PBEsol gives ordered Cs₀.₅K₀.₅TlO (Cm, No. 8) a lowest q = 0 optical phonon frequency ν_opt (minus sign if imaginary) of 46.51 cm^-1, an average high-frequency dielectric constant of 5.139 and a long-wavelength index of refraction (isotropic average) of 2.267.

HISS predicts that zinc metagermanate ilmenite has a calculated smallest direct gap of 5.757 eV.

PBEsol+DMFT predicts that ZrTi₂Al₄ (I4/mmm, No. 139) has a largest long-lived d-shell local moment in the paramagnetic state of 0.238 μB, a largest instantaneous d-electron local moment of 1.664 μB and a quasiparticle mass enhancement factor m*/m_b of 1.171.

AM05 predicts that BaMgIn₃ (I4̄m2, No. 119) has a heat of formation of -0.38 eV/atom.

LDA predicts that In₃YSb₂Se₆ (Cm, No. 8) (remark: without LO-TO splitting) has a top zone-centre optical mode of 188 cm^-1.

optPBE-vdW predicts that Sc₂OS₂ (Cmc2₁, No. 36) has an average volume per atom of 16.7 Å³ per atom.

r2SCAN predicts that Ag₃AuSe₂ (R32, No. 155) has a crystallographic density D_x of 7.306 g/cc, a mean nearest-neighbour (NN) spacing of 2.483 angstrom, a unit-cell parameter a of 7.843 angstrom, a c-axis length of 8.683 angstrom and a mean distance d_avg of the 4 nearest atoms from the Se site of 2.515 angstrom. Experiment gives Ag3AuSe2 (fischesserite, I4132) a density of 9.1 g/cm³ (X-ray density).

PBEsol predicts that Cu2Al (P21/m) has a lowest q = 0 optical phonon frequency ν_opt (minus sign if imaginary) of 71.04 cm^-1.